First-principles data

With r2SCAN, we obtain for Ni$_{40}$Si$_{16}$O in C2/m, no. 12 (spin polarization neglected) an energy of formation of -0.4 eV/atom.

Calculations on Ni$_{2}$AsTe$_{2}$ in P6$_{3}$/mmc, no. 194 with rev-vdW-DF2 yield an energy of formation of -0.3 eV/atom.